At the r²SCAN level, LiFe2Al intermetallic [I4/mmm] shows a V/N of 12.4 Å³/atom.
At the r2SCAN+rVV10 level, MgGe2As2 [I41/amd] shows a B_0 of 61 GPa.
At the AFQMC on cohesion (with the RPA's size correction) level, Mg3GaN3 [P2/m] shows an auxiliary-field QMC cohesive energy E_coh of 4.00 eV/atom and a correlation fraction of the cohesive energy (E_coh^corr/E_coh) of 44 %.
At the r2SCAN+U level, Rb13Fe17O32 [P1] shows a magnetic moment per atom of 0.08 μB/atom.